| Crystal | Symmetry | Method | Elastic shear modulus [GPa] | Young's modulus [GPa] | Poisson ratio | Crystallographic density Dx [g/cc] | Bulk modulus under hydrostatic loading [GPa] | AU |
|---|---|---|---|---|---|---|---|---|
| BPt5Y2 | #8 | r²SCAN | 43.3 | 119 | 0.37 | 13.3 | 151 | 0.68 |
| AsBaPRh2 | #63 | r²SCAN | 42.3 | 109 | 0.29 | 7.21 | 84.3 | 0.78 |
| PdSr6Zn5 | #65 | r²SCAN | 16.8 | 42.6 | 0.27 | 4.65 | 30.7 | 0.14 |
| InMn2O6Ta | #146 | r²SCAN+U | 71.4 | 189 | 0.32 | 6.99 | 174 | 0.09 |